Computed values

compound	symmetry	theory	result
Hf₂FeNi₉	P4/mmm	MACE-MPA-0 (machine-learned potential)	C44 113.2 GPa; Poisson's ratio (Hill) 0.287; longitudinal wave velocity of the polycrystalline aggregate 5.451 km/s; transverse wave speed cT in a polycrystalline solid 2.980 km/s; Debye temperature (elastic) 427.5 K
Ga₆P₃AsSb₂	P3m1	r2SCAN	C44 39.07 GPa; Poisson's ratio (Hill) 0.241; Vickers hardness HV from an empirical formula 6.462 GPa; longitudinal wave velocity of the polycrystalline aggregate 5.062 km/s; transverse wave speed cT in a polycrystalline solid 2.955 km/s; Debye temperature (elastic) 341.0 K
Rb₃K₂LiSb₂	R3̄m	PET-OMAD-S (machine-learned potential)	C44 4.12 GPa; Poisson's ratio (Hill) 0.269; longitudinal wave velocity of the polycrystalline aggregate 2.691 km/s; transverse wave speed cT in a polycrystalline solid 1.512 km/s; Debye temperature (elastic) 148.3 K
MgNi₂TaO₆	R3	CHGNet 0.3.0 (machine-learned potential)	C44 35.44 GPa; Poisson's ratio (Hill) 0.331; longitudinal wave velocity of the polycrystalline aggregate 4.838 km/s; transverse wave speed cT in a polycrystalline solid 2.433 km/s; Debye temperature (elastic) 368.6 K
AuNiSn	P6̄2m	MACE-MPA-0 (machine-learned potential)	C44 6.66 GPa; Poisson's ratio (Hill) 0.467; longitudinal wave velocity of the polycrystalline aggregate 3.156 km/s; transverse wave speed cT in a polycrystalline solid 0.782 km/s; Debye temperature (elastic) 102.9 K
BaGdS₂	R3̄m	PET-OMat-S (machine-learned potential)	C44 48.83 GPa; Poisson's ratio (Hill) 0.247; longitudinal wave velocity of the polycrystalline aggregate 4.311 km/s; transverse wave speed cT in a polycrystalline solid 2.499 km/s; Debye temperature (elastic) 275.5 K
ZrFeSb	P6₃mc	SevenNet-0 (machine-learned potential)	C44 44.34 GPa; Poisson's ratio (Hill) 0.372; longitudinal wave velocity of the polycrystalline aggregate 4.541 km/s; transverse wave speed cT in a polycrystalline solid 2.049 km/s; Debye temperature (elastic) 260.2 K
Nb₅Mn	P4/mmm	PET-OMat-S (machine-learned potential)	C44 19.25 GPa; Poisson's ratio (Hill) 0.419; longitudinal wave velocity of the polycrystalline aggregate 5.190 km/s; transverse wave speed cT in a polycrystalline solid 1.936 km/s; Debye temperature (elastic) 254.1 K